First-principles data

formula  case  method  remark  result
In2O3 (Ia-3) with Ga on 1.56% of the In sites (4.8×10²⁰ cm⁻³)  periodic array of neutral dopants, site beside 6 O, at the undoped r2SCAN lattice, site symmetry -3, no spin-orbit coupling  r2SCAN meta-GGA  not checked against measurements; another form is close in energy, and other methods may prefer it  folding-corrected conduction band slope dE/dk relative to the undoped band's, at the energy one electron per dopant would fill up to 1; spectral weight retained by the unfolded CB at the energy that one electron per dopant would fill it to 100 %; gallium admixture in the conduction band at the level reached if each dopant gave one electron 0.7 %; CB weight on replaced host atom (undoped, at E_F for n = N_dopant) 0.9 %
4H-SiC (P63mc) with Ga on 6.25% of the C sites (3.0×10²¹ cm⁻³)  periodic array of neutral dopants, site beside 4 Si (hexagonal), at the undoped r2SCAN lattice, site symmetry 3m, no spin-orbit coupling  TASK on r2SCAN geometries  not checked against measurements; another form is close in energy, and other methods may prefer it  band velocity relative to the undoped band's (corrected for the array's band folding, valence band, at the level that one hole per dopant would reach) 0.76; Bloch character retained by the unfolded valence band at the energy to which one hole per dopant would empty it 63 %; share of the band on Ga (valence band, at the level that one hole per dopant would reach) 0.5 %; share of the band on the replaced atom before doping (valence band, at the level that one hole per dopant would reach) 4.6 %
SnO2 (space group P42/mnm) with 1.56% of the O atoms replaced by Cl (8.6×10²⁰ cm⁻³)  periodic array of neutral dopants, at the undoped r2SCAN lattice, site symmetry mm2, no spin-orbit coupling  r2SCAN meta-GGA  not checked against measurements; another form is close in energy, and other methods may prefer it  folding-corrected band slope dE/dk at the Fermi surface relative to the undoped band's 0.99; spectral weight retained by the unfolded band at E_F 98 %; site-projected band weight on Cl (Fermi surface) 1.0 %; site-projected band weight at the Fermi surface (replaced atom, before doping) 0.7 %
bulk Si (Fd-3m) containing Al_Si defects at a site fraction of 1.56% (7.7×10²⁰ cm⁻³)  periodic array of neutral dopants, at the undoped r2SCAN lattice, no spin-orbit coupling  HSE06 on r2SCAN geometries  not checked against measurements  folding-corrected band slope dE/dk at the Fermi surface relative to the undoped band's 0.99; spectral weight retained by the unfolded band at E_F 87 %; site-projected band weight on Al (Fermi surface) 4.2 %; site-projected band weight at the Fermi surface (replaced atom, before doping) 1.6 %
InAs (space group F-43m) doped with 6.6×10²⁰ cm⁻³ Cd occupying 3.7% of the In sublattice  periodic array of neutral dopants, at the undoped r2SCAN+rVV10 lattice, no spin-orbit coupling  LAK on r2SCAN geometries  not checked against measurements  folding-corrected band slope dE/dk at the Fermi surface relative to the undoped band's 0.98; spectral weight retained by the unfolded band at E_F 93 %; site-projected band weight on Cd (Fermi surface) 3.3 %; site-projected band weight at the Fermi surface (replaced atom, before doping) 1.0 %
sulfur-doped P6₃mc GaN with 2.08% substitution on the nitrogen sublattice (9.2×10²⁰ dopant atoms/cm³)  periodic array of neutral dopants, at the undoped r2SCAN lattice, no spin-orbit coupling  TASK on r2SCAN geometries  not checked against measurements  folding-corrected band slope dE/dk at the Fermi surface relative to the undoped band's 0.99; spectral weight retained by the unfolded band at E_F 96 %; site-projected band weight on S (Fermi surface) 0.6 %; site-projected band weight at the Fermi surface (replaced atom, before doping) 1.3 %
GaAs (F-43m) with Mg on 1.56% of the Ga sites (3.4×10²⁰ cm⁻³)  periodic array of neutral dopants, at the undoped r2SCAN lattice, no spin-orbit coupling  r2SCAN meta-GGA  not checked against measurements  folding-corrected band slope dE/dk at the Fermi surface relative to the undoped band's 0.96; spectral weight retained by the unfolded band at E_F 96 %; site-projected band weight on Mg (Fermi surface) 0.4 %; site-projected band weight at the Fermi surface (replaced atom, before doping) 0.4 %
heavily antimony-doped 3C-SiC (F-43m, doping concentration 3.0×10²¹ cm⁻³, 6.25% Si-site substitution)  periodic array of neutral dopants, at the undoped r2SCAN lattice, no spin-orbit coupling  TASK on r2SCAN geometries  not checked against measurements  folding-corrected band slope dE/dk at the Fermi surface relative to the undoped band's 0.99; spectral weight retained by the unfolded band at E_F 99 %; site-projected band weight on Sb (Fermi surface) 14 %; site-projected band weight at the Fermi surface (replaced atom, before doping) 4.7 %